Computed values

We ran LDA on a two-dimensional crystal of GaIn3SSe3 (in-plane strain: +1.2%, biaxial) and found that its mean distance to the nearest neighbour is 2.508 Å, its height between the outermost atoms is 5.146 Å and its longest distance from S to its first shell of neighbours is 2.535 Å. When GaIn3P3Sb [Pm] (uniaxial [010] strain of +1%, laterally clamped) is calculated with PBEsol, the mean distance to the nearest neighbour is 2.508 Å, the shortest distance from P to its first shell of neighbours is 2.411 Å and the longest distance from P to its first shell of neighbours is 2.652 Å. We ran r²SCAN on LiTaO3 [R-3c] (+4.5% biaxial strain in the (0001) plane, other dimensions held) and found that its mean distance to the nearest neighbour is 2.043 Å, its shortest distance from Ta to its first shell of neighbours is 2.012 Å and its longest distance from Ta to its first shell of neighbours is 2.012 Å. When ordered Mo0.25W0.75Te2 [Imm2] (uniaxial [001] strain of -2.25%, laterally clamped) is calculated with rev-vdW-DF2, the mean distance to the nearest neighbour is 2.719 Å, the shortest distance from Te to its first shell of neighbours is 2.717 Å and the longest distance from Te to its first shell of neighbours is 2.734 Å. We ran PBE on CoRh [P-6m2] (lattice fixed to that of CoFe) and found that its mean distance to the nearest neighbour is 2.417 Å and its mean distance from the Rh site to its 12 nearest neighbours is 2.436 Å. When CrH2Sc [Pmmm] (lattice fixed to that of ScVH2) is calculated with PBEsol, the mean distance to the nearest neighbour is 1.811 Å and the mean distance from the Cr site to its 4 nearest neighbours is 1.747 Å. When YPbPS [P4/mmm] (-4.5% biaxial strain in the (001) plane, other dimensions held) is calculated with PBE, the mean distance to the nearest neighbour is 2.774 Å, the shortest distance from Y to its first shell of neighbours is 2.774 Å and the longest distance from Y to its first shell of neighbours is 2.920 Å. We ran LDA on Cd2GeO6Sn [R3] (lattice fixed to that of Zn2SnGeO6) and found that its mean distance to the nearest neighbour is 1.910 Å and its mean distance from the Cd site to its first shell of neighbours is 2.163 Å.